Task: estimate the r2SCAN+rVV10 result for C2H9N4O4Bi [Cc, no. 9].
Answer: CBM effective mass 1.95 m0

Q: What does HSE12s give for NbRu5CoAl5 [I-4m2] (at 6 GPa)?
A: The calculated band gap is 0.00 eV.

Task: estimate the DFT (PBEsol) result for EuGe3Rh [I4mm, no. 107].
Answer: volume per atom 19.0 Å³/atom

Q: What does SCAN give for In2OTi6 [Fm-3m, no. 225]?
A: The calculated band gap is 0.15 eV.

Task: estimate the r2SCAN meta-GGA result for BC3Os2 [Fmm2, no. 42].
Answer: density of electronic states g(E) within roughly 0.4 eV on either side of the Fermi level 0.355 states/eV per atom, VRH shear modulus G 122.8 GPa, aggregate Young's modulus Y (VRH) 316.7 GPa, ν_H 0.289, polycrystalline P-wave velocity 5.890 km/s and aggregate shear-wave velocity V_S 3.206 km/s

Task: estimate the HSE06 hybrid DFT result for Cl6CsIrZn [P312, no. 149].
Answer: calculated smallest valence-to-conduction band gap at the same k-point 3.947 eV

Q: What does rev-vdW-DF2 give for 1T-SnSe2 [P-3m1]?
A: The harmonic average of the effective mass of holes over crystal directions is 0.588 m0.

Q: What does r2SCAN meta-GGA give for In2Al2P3Sb [Cm]?
A: The harmonic average of the effective mass of holes over crystal directions is 0.238 m0, the VRH shear modulus G is 37.23 GPa, the aggregate Young's modulus Y (VRH) is 94.72 GPa, the ν_H is 0.272 and the estimated Vickers hardness (empirical correlation) is 5.622 GPa.

Q: What does DFT (PBEsol) give for Au4Ti [Pnma, no. 62]?
A: The volume per atom is 16.6 Å³/atom.

Q: What does r2SCAN+rVV10 give for FO2RbSe [P21/m, no. 11]?
A: The calculated smallest valence-to-conduction band gap at the same k-point is 4.144 eV.

Task: estimate the DFT (PBEsol) result for Fe3Mn [P2/m, no. 10].
Answer: density of electronic states g(E) within roughly 0.2 eV on either side of the Fermi level 1.077 states/eV per atom, avg. Fermi velocity v_F 2.754 10⁵ m/s, spin polarization near E_F 42.96 % and maximum site-projected spin moment 2.089 μ_B

Q: What does PET-OMAD-S (machine-learned potential) give for AlMo5Nb4 [P4/mmm, no. 123]?
A: The ΔH_f is -0.07 eV atom⁻¹.